First-principles data

At the DFT-PBEsol level, MgNb2S6 (C2/m, no. 12) shows an avg. NN distance at the Nb site (5 neighbors) of 2.372 angstrom.